DFT results

Compound	Symmetry	System	Theory	net magnetic moment μ [Bohr magnetons per atom]
Ba2SrMn2O8	R-3m	-1.5% biaxial strain in the (0001) plane	PBEsol+SOC	0.31